First-principles data

Task: estimate the rev-vdW-DF2 result for tetragonal CoCuAl₂ [P4/mmm].
Answer: net magnetization 0.00 μB/atom

Q: What does GGA-PBE give for the (001) surface plane of karrooite (MgTi₂O₅) (t_film = 10.1 Å)?
A: The average nearest-neighbour interatomic distance is 1.853 Å, the separation of the film's two opposite outermost atomic planes is 9.072 Å and the closest atom–atom distance is 1.688 Å.

Q: What does GGA-PBE give for HgSe [P3221]?
A: The lattice parameter a is 4.585 Å and the cell length c is 9.979 Å.

Q: What does PET-OMAD-S (machine-learned potential) give for a 2D form of Bi₂Br₃Cl₃ (remark: doubtful: the cell and its end members may not have kept one structure)?
A: The mixing enthalpy ΔH_mix with respect to BiBr₃ and BiCl₃ in the same 2D structure is 0.491 meV per atom.

Task: estimate the r²SCAN result for a Zn-on-In substitution (site 2 of 3) in orthorhombic In₅AlAs₄P₂ [Pmm2] (substituted fraction x = 1/10).
Answer: energy of substitution 0.73 eV

Q: What does optB88-vdW give for the (110) surface plane of tetragonal Ti₂CN [P4/mmm] (t_film = 8.6 Å)?
A: The workfunction is 3.86 eV.

Q: What does PET-OMat-S (machine-learned potential) give for monoclinic InGa₂Al₃N₆ [Cm]?
A: The enthalpy of formation is -0.85 eV atom⁻¹.

Q: What does GGA-PBE give for SnSi3O8 [P2/m]?
A: The enthalpy of formation is -2.23 eV atom⁻¹.

Q: What does GGA-PBE give for a neutral Te vacancy (6-fold site) in GeSb2Se2Te2 [R3m] (28-atom cell, from the pure elements) (remark: doubtful: it includes the strain energy of another functional's geometry)?
A: The E_form is 1.54 eV.

Task: estimate the GGA-PBEsol result for Ge3Si3N8 [R-3m].
Answer: calculated energy gap 2.57 eV

Task: estimate the EAM (force field) result for monoclinic NiAl₃ [C2/m].
Answer: average volume per atom 13.9 Å³ per atom

Q: What does DFT-LDA give for a neutral interstitial F atom in rhombohedral GaS [R3̄m] ((0001) biaxial strain ε = +2.4%, 64-atom cell, S-rich limit) (remark: doubtful: it includes the strain energy of another functional's geometry)?
A: The E_form is -2.61 eV.